Calculated properties

* rhombohedral MoS₂, interstitial B atom, in the growth that favours it most, with chemical potentials relative to the elements of -0.2 eV for B: r2SCAN+rVV10 with HSE06 band edges (remark: a lower state may be missing; not checked against measurements) formation energy with Fermi level at valence band top (charge +2) 2.94 eV, formation energy with Fermi level at valence band top (charge +1) 2.94 eV, formation energy with Fermi level at valence band top (charge 0) 3.65 eV, formation energy with Fermi level at valence band top (charge -1) 4.35 eV, formation energy with Fermi level in mid gap 3.64 eV
* cubic BAs (F-43m), Sn on As's site, in the growth that favours it most, with chemical potentials relative to the elements of -0.16 eV for Sn and 0 eV for As: r2SCAN with HSE06 band edges (remark: not checked against measurements) formation energy with Fermi level at valence band top (charge 0) 2.88 eV, formation energy with Fermi level at valence band top (charge -1) 3.12 eV, formation energy with Fermi level in mid gap 2.21 eV
* zincblende Ge₀.₅Si₀.₅, substitutional I impurity at the Ge site, in the growth that favours it most, with chemical potentials relative to the elements of -1.06 eV for I and 0 eV for Ge: r2SCAN with HSE06 band edges (remark: the defect may not keep this charge in a larger cell; not checked against measurements) formation energy with Fermi level at valence band top (charge -2) 8.15 eV
* 2H-Se₂W, substitutional Na impurity at the W site, in the growth that favours it most, with chemical potentials relative to the elements of -2 eV for Na and -1.8 eV for W: r2SCAN+rVV10 with HSE06 band edges (remark: an unsure finite-size correction; not checked against measurements) formation energy with Fermi level at valence band top (charge -4) 8.98 eV
* TeZn, substitutional Ni impurity at the Zn site, in the growth that favours it most, with chemical potentials relative to the elements of -0.01 eV for Ni and -0.67 eV for Zn: r2SCAN+rVV10 with HSE06 band edges (remark: the defect may not keep this charge in a larger cell; not checked against measurements) formation energy with Fermi level at valence band top (charge +1) 0.83 eV
* AsGa, substitutional Ca impurity at the Ga site, with the pure elements as reservoirs: HSE (remark: not checked against measurements) formation energy with Fermi level at valence band top (charge +1) 1.11 eV
* 4H-CSi, substitutional Ti impurity at the C site, on the 2b site with 4 Si neighbours at a mean 1.88 Å, in the growth that favours it most, with chemical potentials relative to the elements of -1.56 eV for Ti and -0.54 eV for C: r2SCAN with HSE06 band edges (remark: not converged with the cell's size; an unsure finite-size correction; not checked against measurements) formation energy with Fermi level at valence band top (charge +3) 4.29 eV
* baddeleyite-type HfO₂, interstitial Ta atom, with the pure elements as reservoirs: HSE (remark: a lower state may be missing; a hybrid suits this metal reservoir poorly; not checked against measurements) formation energy with Fermi level at valence band top (charge 0) 6.82 eV, formation energy with Fermi level at valence band top (charge -1) 11.83 eV